Al2CuCo3 (P4mm) (+3% biaxial strain in the (001) plane) was studied in DFT-PBEsol, where its average volume per atom equals 11.6 Å^3/atom.
CuBOSe (Cc) (at 3 GPa) was studied in DFT-PBEsol, where its theoretical band gap Eg equals 0.99 eV.